r2SCAN run on Al₃Hf in No. 139, freestanding (112) thin film (t = 2.35 nm), Al3Ti-type (D0₂₂), 10 atomic layers, at 300 K, current direction [11̄0] (remark: not checked against measurements) finished: width-normalized ballistic conductance at ΔE_F = -0.2 eV = 9.42 G₀/nm, width-normalized ballistic conductance at ΔE_F = -0.1 eV = 9.22 G₀/nm, width-normalized ballistic conductance at ΔE_F = +0.1 eV = 8.49 G₀/nm, width-normalized ballistic conductance at ΔE_F = +0.2 eV = 8.11 G₀/nm
r2SCAN run on PtAl in No. 198, freestanding (100) thin film (t = 4.88 nm), 40 atomic planes, Al/Pt-terminated top and bottom, each cut 0.92 Å above the next Al/Pt plane, 300 K, J ∥ higher-σ in-plane <100> axis (remark: not checked against measurements) finished: G_ball/W = 10.2 G₀/nm, Sharvin conductance per unit cross section G_Sh/A = 0.163 ×10¹⁵ S/m², ratio of ballistic conductance per cross-sectional area to that of the bulk = 0.804, bulk-normalized conductivity (CRTA, same τ as bulk) = 0.727
RPBE on rescaled r²SCAN geometries run on Cu₂Al₃ in No. 164, freestanding (0001) thin film (t = 2.99 nm), 30 atomic layers thick, terminated on each side by Al 0.95 Å above the next Cu plane before relaxation, current in the [112̄0] direction at 300 K (remark: not checked against measurements; run without spin, though it may be magnetic) finished: width-normalized ballistic conductance at ΔE_F = -0.2 eV = 21.7 G₀/nm, width-normalized ballistic conductance at ΔE_F = -0.1 eV = 22.6 G₀/nm, width-normalized ballistic conductance at ΔE_F = +0.1 eV = 22.4 G₀/nm, width-normalized ballistic conductance at ΔE_F = +0.2 eV = 20.7 G₀/nm
PBEsol on rescaled r²SCAN geometries run on TaAs in No. 109, freestanding (001) thin film (t = 0.59 nm), 4 atomic layers thick, inequivalent surfaces, Ta-terminated top covered by an ordered fluorine overlayer at 8.4 atoms nm⁻², T = 300 K, current ∥ the less conductive in-plane ⟨100⟩ axis (remark: not checked against measurements) finished: G_ball/W = 3.68 G₀/nm, Sharvin conductance per unit cross section G_Sh/A = 0.489 ×10¹⁵ S/m², ratio of ballistic conductance per cross-sectional area to that of the bulk = 12.1, bulk-normalized conductivity (CRTA, same τ as bulk) = 7.39, ballistic conductance ratio G/G_clean (same crystallographic direction) = 1.06
r2SCAN run on Os in No. 194, freestanding (0001) thin film (t = 0.65 nm), 3 atomic layers thick, top surface covered by an ordered oxygen overlayer at 7.7 atoms nm⁻², T = 300 K, current ∥ [11̄00] (remark: not checked against measurements) finished: width-normalized ballistic conductance at ΔE_F = -0.2 eV = 9.37 G₀/nm, width-normalized ballistic conductance at ΔE_F = -0.1 eV = 9.08 G₀/nm, width-normalized ballistic conductance at ΔE_F = +0.1 eV = 9.05 G₀/nm, width-normalized ballistic conductance at ΔE_F = +0.2 eV = 8.64 G₀/nm
PBEsol on rescaled r²SCAN geometries run on OsAl in No. 221, freestanding (110) thin film (t = 0.85 nm), 4-layer slab at 300 K, current in the [11̄0] direction (remark: not checked against measurements) finished: G_ball/W = 10.8 G₀/nm, Sharvin conductance per unit cross section G_Sh/A = 0.990 ×10¹⁵ S/m², ratio of ballistic conductance per cross-sectional area to that of the bulk = 0.722, bulk-normalized conductivity (CRTA, same τ as bulk) = 0.533
RPBE on rescaled r²SCAN geometries run on TiSi₂ in No. 70, freestanding (010) thin film (t = 1.24 nm), at 300 K with current in the [100] direction, ordered fluorine adatoms on the upper surface at 4.9 per nm², 18 atomic planes, both surfaces ending in silicon and cut 0.72 Å above the nearest underlying titanium plane, axes a, b, c in order of increasing length (remark: not checked against measurements) finished: width-normalized ballistic conductance at ΔE_F = -0.2 eV = 8.28 G₀/nm, width-normalized ballistic conductance at ΔE_F = -0.1 eV = 7.87 G₀/nm, width-normalized ballistic conductance at ΔE_F = +0.1 eV = 6.13 G₀/nm, width-normalized ballistic conductance at ΔE_F = +0.2 eV = 5.48 G₀/nm
PBEsol + non-self-consistent spin-orbit coupling on rescaled r²SCAN geometries run on Os₂Al₃ in No. 139, freestanding (110) thin film (t = 2.2 nm), 10-layer slab at 300 K, current in the [11̄0] direction (remark: not checked against measurements) finished: G_ball/W = 13.1 G₀/nm, Sharvin conductance per unit cross section G_Sh/A = 0.464 ×10¹⁵ S/m², ratio of ballistic conductance per cross-sectional area to that of the bulk = 0.837, bulk-normalized conductivity (CRTA, same τ as bulk) = 0.470